r2SCAN+U predicts that zinc nickel oxide (ZnNi4O5) in C2/m (remark: without scattering by spins) has a lattice thermal conductivity along a at 300 K by the Boltzmann equation in r2SCAN+U of 18.64 W/(m K), a lattice thermal conductivity along b at 300 K by the Boltzmann equation in r2SCAN+U of 22.77 W/(m K), a lattice thermal conductivity along c at 300 K by the Boltzmann equation in r2SCAN+U of 18.81 W/(m K), a lattice thermal conductivity in its best direction at 300 K by the Boltzmann equation in r2SCAN+U of 22.77 W/(m K) and a mean lattice thermal conductivity with one isotope of each element at 300 K by the Boltzmann equation in r2SCAN+U of 19.74 W/(m K).
r2SCAN+U predicts that monoclinic ErNiO3 has a shear modulus of 92 GPa and a Young's modulus of 240 GPa.
r²SCAN predicts that the (103) facet of intermetallic ScGa2 in Imma has a work function of 4.22 eV.
r²SCAN predicts that the (331) facet of intermetallic LuMgZn2 in Fm-3m has a surface energy of 1.36 J/m2.
r²SCAN gives AlB2GaO6 in R-3 (temperature: 300, grain: 20) a lattice thermal conductivity along c at 300 K by the Boltzmann equation in r2SCAN of 19.61 W/(m K).
r²SCAN gives manganese titanium oxide (MnTiO4) in Cmmm (remark: without LO-TO splitting) a top optical phonon of 805 cm-1.
r2SCAN+rVV10 with independent particles and HSE06's gap, where absorption reaches 1 per μm predicts that Ca11Li2S14Si4 in P-3m1 has a photon energy at which absorption reaches 1 per μm of 1.66 eV.
r²SCAN gives the (010) surface of RbGeF3 in Pna21 an ionization energy of 6.31 eV.